Simulation summary

ZnAu2PdY4 in #166 by r2SCAN → lattice constant a 5.034 Å, lattice constant c 24.65 Å, density 8.483 g/cm³, mean distance to the nearest neighbour 3.039 Å, shortest distance from Pd to its first shell of neighbours 3.012 Å, longest distance from Pd to its first shell of neighbours 3.066 Å
NiHf2Si2 in #12 by r2SCAN → lattice constant a 9.667 Å, lattice constant b 3.854 Å, lattice constant c 9.384 Å, density 10.14 g/cm³, mean distance to the nearest neighbour 2.452 Å, β of the conventional cell 117.8 °
TiBr2Cl in Amm2, -1% biaxial strain in the (100) plane by HSE06+D3 → lattice constant a 5.884 Å, lattice constant b 11.33 Å, lattice constant c 6.688 Å, density 3.623 g/cm³, mean distance to the nearest neighbour 2.464 Å, shortest distance from Br to its first shell of neighbours 2.502 Å
Zr2In2Se3S3 in #6, +3% isotropic strain within the (001) plane by r2SCAN → lattice constant a 6.827 Å, lattice constant b 6.612 Å, lattice constant c 6.696 Å, density 4.747 g/cm³, mean distance to the nearest neighbour 2.673 Å, shortest distance from Se to its first shell of neighbours 2.765 Å